formula; case; functional; remark; result
O-site N dopant in a-Ga2O3; O site, originally CN = 3 with r(O–Ga) = 1.83, 1.91, 1.92 Å; r2SCAN meta-GGA; "a learned potential made the glass; not checked against measurements, and a related check on crystals missed; a single hole may be bound too weakly; one site in one model"; effective electron correlation energy (U) 0.95 eV
N on O's site in amorphous InGaZnO4 of low density (4.75 g/cm³); at an O site originally bonded to Zn at 2.06 Å, In at 2.07 Å, In at 2.09 Å; r2SCAN meta-GGA; "a learned potential made the glass; not checked against measurements, and a related check on crystals missed; a single hole may be bound too weakly; one site in one model"; effective electron correlation energy (U) 0.64 eV
O2 molecule at an interstitial site in amorphous InGaZnO with an In:Ga:Zn ratio of 1:1:2; site bordering a void, geometry at charge 0: spin-triplet O2, both O atoms without metal bonds; HSE06 hybrid DFT; "a learned potential made the glass; not checked against measurements, and a related check on crystals missed; one site in one model; includes a lasting rearrangement of the glass"; effective electron correlation energy (U) -0.30 eV
interstitial H near the interface of nitrided SiO2 on the polar faces of 4H-SiC; 1.1 Å into the amorphous SiO2 from interface 1, the Si face, (0001), of 4H-SiC against nitrided SiO2, bonded to 1 C at charge +2, bonded to 1 Si at charge -1; r2SCAN meta-GGA; "one site in one model; includes a wider rearrangement of the stack; the same calculation in HSE06 missed its lab check"; effective U for charge state +1 1.89 eV
single N-for-O substitution in an amorphous oxide with cation composition In:Ga:Zn = 5:1:6; O site, originally CN = 3 with r(O–Zn) = 1.90, 1.93 Å and r(O–In) = 2.09 Å; r2SCAN meta-GGA; "a learned potential made the glass; not checked against measurements, and a related check on crystals missed; a single hole may be bound too weakly; one site in one model"; effective electron correlation energy (U) 0.45 eV
vacant N site near the junction of Si4O5N2 with the (001) surface of Si; 3-coordinated site (all Si) in amorphous Si4O5N2, 0.4 Å away from interface 1; TASK; "one site in one model; the defect moves or rebonds away from this site; the same calculation in HSE06 missed its lab check"; effective U for charge state 0 0.64 eV
O2 molecule at an interstitial site in amorphous InGaZnO with an In:Ga:Zn ratio of 2:1:1; next to a void, where at charge 0 it settles as molecular O2 in the triplet state, one O lacking metal bonds and the other forming a 2.49 Å bond to Zn; HSE06 hybrid DFT; "a learned potential made the glass; not checked against measurements, and a related check on crystals missed; one site in one model; includes a lasting rearrangement of the glass"; effective electron correlation energy (U) 0.07 eV
O vacancy near the interface of a HfO2 and SiO2 bilayer on Si(001), HfO2 outermost; site bound to 3 Hf in a-HfO2, 4.5 Å away from interface 2, the first between SiO2 and HfO2; HSE06 hybrid DFT; "one site in one model; a nearby site is lower; a lower state of another sort isn't counted; not converged with the cell's size; a lower structure may be missing; this method missed its lab check"; effective U for charge state +1 -0.60 eV
an O vacancy near the interface of SiO2 on Si3N4; 1.4 Å into the amorphous SiO2 from interface 2, at a site bonded to 2 Si; TASK; "one site in one model; the defect moves or rebonds away from this site; the same calculation in HSE06 missed its lab check"; effective U for charge state +1 -0.48 eV
O_i defect in amorphous In-Ga oxide, cation ratio In:Ga = 3:1; site hosting a peroxide anion at net defect charge 0, cation–O distances 1.96 Å (Ga) and 2.20 Å (In) for one atom, 1.88 Å (Ga) and 2.56 Å (In) for the other; HISS; "a learned potential made the glass; not checked against measurements, and a related check on crystals missed; a single hole may be bound too weakly; one site in one model"; effective electron correlation energy (U) -0.98 eV
O_i defect in amorphous In-Ga-Zn oxide, cation ratio In:Ga:Zn = 1:4:1; peroxide configuration when the defect charge is 0, one O coordinated by two Ga (1.92, 1.95 Å), the other by Ga (2.03 Å) and Zn (2.06 Å); r2SCAN meta-GGA; "a learned potential made the glass; not checked against measurements, and a related check on crystals missed; a single hole may be bound too weakly; one site in one model"; effective electron correlation energy (U) -0.31 eV
an O vacancy near the interface of amorphous SiO2 on amorphous InGaZnO4 (model 2); 4.4 Å into the amorphous SiO2 from interface 1, at a site bonded to 2 Si; r2SCAN meta-GGA; "one site in one model; a nearby site is lower; a lower state of another sort isn't counted; not converged with the cell's size; the same calculation in HSE06 missed its lab check"; effective U for charge state +1 -0.83 eV
Se vacancy near the interface of h-BN on monolayer WSe2; 1.6 Å from interface 2 on the monolayer WSe2 side, 3-fold W-coordinated site; r2SCAN+rVV10; "one site in one model; includes a wider rearrangement of the stack; not converged with the cell's size; the same calculation in HSE06 missed its lab check"; effective U for charge state -1 0.68 eV
O_i defect in amorphous In-Zn oxide, cation ratio In:Zn = 2:1; local structure when q = 0: peroxide unit, one O bound to Zn/In/In at 2.08/2.18/2.44 Å, the other to In/In at 2.26/2.27 Å; r2SCAN meta-GGA; "a learned potential made the glass; not checked against measurements, and a related check on crystals missed; a single hole may be bound too weakly; one site in one model; includes a lasting rearrangement of the glass"; effective electron correlation energy (U) -0.19 eV
single N-for-O substitution in an amorphous oxide with cation composition In:Ga:Zn = 10:1:1; threefold O site in the pristine host, with Ga at 1.83 Å, Zn at 1.94 Å and In at 2.13 Å; DD-PBE0; "a learned potential made the glass; not checked against measurements, and a related check on crystals missed; a single hole may be bound too weakly; one site in one model; may include the glass's own relaxation"; effective electron correlation energy (U) 0.60 eV
interstitial H near the SiO2/GaN(1-100) interface; 5.7 Å into the GaN from interface 1, bonded to 1 Ga + 1 N at charge +1, bonded to 3 Ga at charge -1; HISS; "one site in one model; the H stays a proton, with its electrons on the stack's own atoms; the same calculation in HSE06 missed its lab check"; effective U for charge state 0 -1.31 eV
vacant O site near the interface of orthorhombic-phase Hf0.5Zr0.5O2(100) on amorphous Al2O3; site in the amorphous Al2O3 film, 0.0 Å off interface 1, bonds to 2 aluminum, 1 hafnium and 1 zirconium; HSE06 hybrid DFT; "one site in one model; a lower structure may be missing; this method missed its lab check"; effective U for charge state +1 0.26 eV
O vacancy near the interface of SiO2 on Si(001) under 1.5% biaxial tension; 2-coordinated site (all Si) in amorphous SiO2, 2.7 Å away from interface 1; TASK; "one site in one model; not converged with the cell's size; the same calculation in HSE06 missed its lab check"; effective U for charge state +1 -3.32 eV
O_i defect in amorphous In-Ga-Zn oxide, cation ratio In:Ga:Zn = 1:3:2; site hosting a peroxide anion at net defect charge 0, cation–O distances 1.92 Å (Ga) and 2.12 Å (Zn) for one atom, 1.89 Å (Ga) and 2.00 Å (Zn) for the other; HSE06 hybrid DFT; "a learned potential made the glass; not checked against measurements, and a related check on crystals missed; a single hole may be bound too weakly; one site in one model"; effective electron correlation energy (U) -0.76 eV
O_i defect in amorphous In-Ga-Zn oxide, cation ratio In:Ga:Zn = 2:3:1; peroxo site, q = 0 geometry: d(O–In) = 2.13 and 2.19 Å, d(O′–Ga) = 2.00 Å, d(O′–Zn) = 2.01 Å; HISS; "a learned potential made the glass; not checked against measurements, and a related check on crystals missed; a single hole may be bound too weakly; one site in one model"; effective electron correlation energy (U) -1.94 eV
O_i defect in amorphous In-Ga-Zn oxide, cation ratio In:Ga:Zn = 4:1:1; where, in charge state 0, a peroxide bond joins an O lying 2.16 and 2.18 Å from two In atoms to an O lying 2.07 Å from Zn and 2.32 and 2.40 Å from two In atoms; DD-PBE0; "a learned potential made the glass; not checked against measurements, and a related check on crystals missed; a single hole may be bound too weakly; one site in one model"; effective electron correlation energy (U) -0.86 eV
V_O defect in the interface region of a-La2O3 on a-HfO2; 4-coordinated site (all La) in amorphous La2O3, 3.5 Å away from interface 2; r2SCAN meta-GGA; "one site in one model; a lower electronic state wasn't relaxed; a nearby site is lower; a lower state of another sort isn't counted; includes a wider rearrangement of the stack; not converged with the cell's size; a lower structure may be missing; the same calculation in HSE06 missed its lab check"; effective U for charge state +1 0.24 eV
Ge vacancy near the pseudomorphic Si0.5Ge0.5/Si(001) interface; 3.5 Å deep in Si0.5Ge0.5 from interface 1, site coordinated by 2 Ge and 2 Si; TASK; "one site in one model; a nearby site is lower; a lower state of another sort isn't counted; the same calculation in HSE06 missed its lab check"; effective U for charge state -1 0.04 eV
O_i near the a-Al2O3/a-InGa3Zn2O8 interface; 1.2 Å into the amorphous Al2O3 from interface 2, bonded to 1 Ga + 1 O + 1 Zn at charge +2, bonded to 2 Al + 1 Zn at charge -2; HISS; "one site in one model; not converged with the cell's size; its depth differs with its charge; the same calculation in HSE06 missed its lab check"; "effective U for charge state +1 0.01 eV; effective U for charge state 0 2.38 eV"